Calculated properties

Sr3Ni3Ga4 (R3m)
functional: r²SCAN
⟨q_Bader⟩(Sr): 1.32 e
⟨q_Bader⟩(Ni): -0.64 e
⟨q_Bader⟩(Ga): -0.51 e

NdFeO3 (Pnma)
functional: r2SCAN+U
⟨q_Bader⟩(Nd): 2.21 e
⟨q_Bader⟩(Fe): 1.89 e
⟨q_Bader⟩(O): -1.36 e

Pd5CuAu6 (Immm)
functional: r²SCAN
⟨q_Bader⟩(Pd): 0.05 e
⟨q_Bader⟩(Cu): 0.42 e
⟨q_Bader⟩(Au): -0.11 e

DyNiSn (Pnma)
functional: r²SCAN
⟨q_Bader⟩(Dy): 1.53 e
⟨q_Bader⟩(Ni): -0.84 e
⟨q_Bader⟩(Sn): -0.69 e

Nb3V3Rh2 (R32)
functional: r²SCAN
⟨q_Bader⟩(Nb): 0.57 e
⟨q_Bader⟩(V): 0.70 e
⟨q_Bader⟩(Rh): -1.90 e

Cs2Zn3I8 (Cm)
functional: r2SCAN+rVV10
⟨q_Bader⟩(Cs): 0.84 e
⟨q_Bader⟩(Zn): 0.80 e
⟨q_Bader⟩(I): -0.51 e

Na2CdSe2 (P3m1)
functional: r2SCAN+rVV10
⟨q_Bader⟩(Na): 0.84 e
⟨q_Bader⟩(Cd): 0.72 e
⟨q_Bader⟩(Se): -1.20 e

Sc8C3S4F (R-3m)
functional: r²SCAN
⟨q_Bader⟩(Sc): 1.70 e
⟨q_Bader⟩(C): -2.26 e
⟨q_Bader⟩(S): -1.48 e
⟨q_Bader⟩(F): -0.92 e

K2LiRhBr6 (P-3m1)
functional: r2SCAN+rVV10
⟨q_Bader⟩(K): 0.88 e
⟨q_Bader⟩(Li): 0.90 e
⟨q_Bader⟩(Rh): 0.71 e
⟨q_Bader⟩(Br): -0.56 e

Ca5Ir19Si12 (P-62m)
functional: r²SCAN
⟨q_Bader⟩(Ca): 1.42 e
⟨q_Bader⟩(Ir): -1.27 e
⟨q_Bader⟩(Si): 1.42 e

Na4La3CeSe8 (R-3m)
functional: r2SCAN+rVV10
⟨q_Bader⟩(Na): 0.86 e
⟨q_Bader⟩(La): 1.84 e
⟨q_Bader⟩(Ce): 1.81 e
⟨q_Bader⟩(Se): -1.35 e

Zr4Ag5 (I4/mmm)
functional: r²SCAN
⟨q_Bader⟩(Zr): 0.99 e
⟨q_Bader⟩(Ag): -0.74 e

Ag2MgSiSe4 (I-42m)
functional: r2SCAN+rVV10
⟨q_Bader⟩(Ag): 0.32 e
⟨q_Bader⟩(Mg): 1.65 e
⟨q_Bader⟩(Si): 2.21 e
⟨q_Bader⟩(Se): -1.13 e

SrScIr4 (F-43m)
functional: r²SCAN
⟨q_Bader⟩(Sr): 1.28 e
⟨q_Bader⟩(Sc): 1.70 e
⟨q_Bader⟩(Ir): -0.75 e

RbRuF5 (C2/c)
functional: r²SCAN
⟨q_Bader⟩(Rb): 0.94 e
⟨q_Bader⟩(Ru): 2.21 e
⟨q_Bader⟩(F): -0.63 e

Ca4Pd5As5 (Cmcm)
functional: r²SCAN
⟨q_Bader⟩(Ca): 1.46 e
⟨q_Bader⟩(Pd): -0.52 e
⟨q_Bader⟩(As): -0.64 e